[r²SCAN+U] alpha-LVOP: ΔHf = -2.57 eV atom⁻¹